Formula & Case & Theory & Remark & Result \\
\hline
interstitial H in amorphous In-Ga-Zn oxide (In:Ga:Zn = 2:1:3) & mean over sites, Fermi level at the conduction band minimum, against ½H2 & HISS & a learned potential made the glass; not checked against measurements; some of its traps are shallow in r2SCAN, and may ionise in a larger cell & energy required to form the defect in charge state -1 0.44 eV \\
CH$_{3}$C(O)CHC(CH$_{2}$)O adsorbed on the Cu(111) surface & - & r²SCAN+rVV10//rev-vdW-DF2 & the same calculation in rev-vdW-DF2 missed its lab check & formation energy taking CH$_{4}$(g), H$_{2}$O(g) and H$_{2}$(g) as reference states 5.83 eV \\
one H sitting in an O vacancy of amorphous In-Zn oxide having In:Zn = 1:3 & site mean, E$_{F}$ set to the CBM, μ values = ½E(O$_{2}$) and ½E(H$_{2}$) & r²SCAN & a learned potential made the glass; not checked against measurements & energy required to form the defect in charge state +1 2.80 eV \\
a-InGaZnO (In:Ga:Zn = 1:1:4) with one O atom replaced by F & O site with Ga–O = 1.82 Å and Zn–O = 1.90, 1.94 Å before defect formation, E$_{F}$ = E$_{CBM}$, chemical potentials from ½F$_{2}$ and ½O$_{2}$ & r²SCAN & a learned potential made the glass; not checked against measurements; one site in one model & energy required to form the defect in charge state +1 -0.65 eV; energy required to form the defect in charge state -1 0.53 eV \\
CHC(O)CHC adsorbed on the Mo(110) surface & - & r²SCAN+rVV10//rev-vdW-DF2 & the same calculation in rev-vdW-DF2 missed its lab check & formation energy taking CH$_{4}$(g), H$_{2}$O(g) and H$_{2}$(g) as reference states 3.59 eV \\
substitutional N at the O site in amorphous InGaZnO$_{4}$ & original site bonds O–Ga 1.89 Å, O–Zn 1.95 Å, O–In 2.12 Å, E$_{F}$ = E$_{CBM}$, chemical potentials from ½N$_{2}$ and ½O$_{2}$ & DD-PBE0 & a learned potential made the glass; not checked against measurements, and a related check on crystals missed; one site in one model; includes a lasting rearrangement of the glass & energy required to form the defect in charge state +1 6.12 eV \\
interstitial N$_{2}$ molecule in a-InZnO with In:Zn = 2:1 & adjacent to a void, where the charge 0 state is an N$_{2}$ molecule with no metal bound to either N, Fermi energy at the conduction band edge, relative to gaseous N$_{2}$ & HISS & a learned potential made the glass; not checked against measurements; without dispersion; one site in one model & energy required to form the defect in charge state 0 1.12 eV \\
fluorine interstitial (F_i) in a-In-Ga-Zn-O with In:Ga:Zn = 3:1:1 & mean over 4 sites with 2 In around the defect's anion, Fermi level at the conduction band minimum, against ½F2 & HSE & a learned potential made the glass; not checked against measurements & energy required to form the defect in charge state -1 -2.93 eV \\
CF3 adsorbed on Rh(111) & - & optB88-vdW//rev-vdW-DF2 & the same calculation in rev-vdW-DF2 missed its lab check & formation energy taking HF(g), CH$_{4}$(g) and H$_{2}$(g) as reference states 1.96 eV \\
adsorbed cyclo-CH$_{2}$CH$_{2}$CH$_{2}$CH$_{2}$CH$_{2}$CH on the (10$\bar{1}$5) surface of ruthenium & - & RPBE//rev-vdW-DF2 & the same calculation in rev-vdW-DF2 missed its lab check & reaction energy of formation from gaseous CH$_{4}$ and gaseous H$_{2}$ 5.49 eV \\
an N vacancy near the interface of Si3N4 on Si(111) & 2.2 Å into the amorphous Si3N4 from interface 2, at a site bonded to 3 Si, Fermi level at the VBM of Si, against N2 molecules & r²SCAN & one site in one model; not checked against measurements & formation energy of the +1 charge state 4.55 eV; formation energy of the 0 charge state 5.20 eV; formation energy of the -1 charge state 4.58 eV \\
CH3C adsorbed on N-terminated ε-TaN(10-11) & - & r²SCAN+rVV10//rev-vdW-DF2 & the same calculation in rev-vdW-DF2 missed its lab check & reaction energy of formation from gaseous CH$_{4}$ and gaseous H$_{2}$ 0.91 eV \\
interstitial H near the interface of amorphous Al2O3 on amorphous InGaZn4O7 & 6.9 Å into the amorphous InGaZn4O7 from interface 2, bonded to 1 O at charge +1, bonded to 1 In + 1 Zn at charge -1, Fermi level at the VBM of amorphous InGaZn4O7, against H2 molecules & r²SCAN & one site in one model; includes a wider rearrangement of the stack; not checked against measurements & formation energy of the +1 charge state -2.17 eV \\
one added water molecule (whole or as two hydroxyls) in amorphous In-Ga-Zn oxide (In:Ga:Zn = 2:3:1) & mean over sites beside voids, Fermi level at the conduction band minimum, against water vapour & r²SCAN & a learned potential made the glass; not checked against measurements, and a related check on crystals missed; without dispersion & formation energy (charge 0, as two hydroxyls) -1.11 eV; formation energy (charge 0, as a whole molecule) -0.54 eV \\
N vacancy near the Si$_{3}$N$_{4}$/polar-Al$_{0.25}$Ga$_{0.75}$N interfaces & depth 1.4 Å in a-Si$_{3}$N$_{4}$ from interface 2 with the N face (000$\bar{1}$) of Al$_{0.25}$Ga$_{0.75}$N, site with 3 Si neighbours, E$_{F}$ = E$_{V}$(Al$_{0.25}$Ga$_{0.75}$N), referenced to isolated N$_{2}$ molecules & HSE & one site in one model; not checked against measurements & formation energy of the +1 charge state -0.22 eV; formation energy of the 0 charge state 3.31 eV \\
substitutional F at the O site in amorphous Ga$_{2}$O$_{3}$ & O site with O–Ga bonds of 1.81, 1.89 and 1.90 Å before defect formation, ε$_{F}$ at the CBM, μ = ½E(F$_{2}$) and ½E(O$_{2}$) & r²SCAN & a learned potential made the glass; not checked against measurements; one site in one model & energy required to form the defect in charge state +1 0.05 eV \\